Q: What does PBEsol give for LaPt5 (P6/mmm)?
A: The heat of formation is -0.7 eV atom⁻¹.

Task: estimate the PBEsol result for InBSb2 (No. 160).
Answer: heat of formation 0.4 eV atom⁻¹

Q: What does PBEsol+D3(BJ) give for In3NPAs (Imm2)?
A: The heat of formation is 0.0 eV atom⁻¹.

Task: estimate the PBE result for Cd2SnO4 (Fd-3m).
Answer: heat of formation -1.2 eV atom⁻¹

Task: estimate the r²SCAN result for cubic SrRuO3 (No. 221) (remark: doubtful).
Answer: heat of formation -2.0 eV atom⁻¹

Q: What does PBE give for Li2Ni3C (No. 212)?
A: The heat of formation is -0.1 eV atom⁻¹.

Q: What does PET-MAD-S 1.6 (machine-learned potential) give for YPd3Ge (No. 99)?
A: The heat of formation is -0.8 eV atom⁻¹.

Task: estimate the PET-OMAD-S (machine-learned potential) result for Cd5Se4Te (I-4m2).
Answer: heat of formation -0.5 eV atom⁻¹

Task: estimate the PBEsol result for Cd3Zn3SSe5 (No. 156).
Answer: heat of formation -0.6 eV atom⁻¹

Q: What does PBEsol give for Ag2CuSn (No. 11)?
A: The heat of formation is 0.0 eV atom⁻¹.

Task: estimate the PBE+D3(BJ) result for W2MoReS8 (Imm2).
Answer: heat of formation -0.8 eV atom⁻¹

Task: estimate the PBE result for Sr2HfNbO6 (No. 123).
Answer: heat of formation -3.1 eV atom⁻¹

Q: What does SevenNet-0 (machine-learned potential) give for TaAgCo2 (No. 123)?
A: The heat of formation is 0.2 eV atom⁻¹.

Measurements on NaOH (Cmcm) find a formation enthalpy of -425.61 kJ/mol (298.15 K).
Q: What does SevenNet-l3i5 (machine-learned potential) give for NaOH (No. 57)?
A: The heat of formation is -1.3 eV atom⁻¹.

Task: estimate the PBEsol result for BaCaHf2O6 (Pmm2) (remark: doubtful).
Answer: heat of formation -3.4 eV atom⁻¹

Q: What does SCAN give for Ag2TaNbO6 (No. 148) (remark: doubtful: it includes the strain energy of another functional's geometry)?
A: The heat of formation is -2.2 eV atom⁻¹.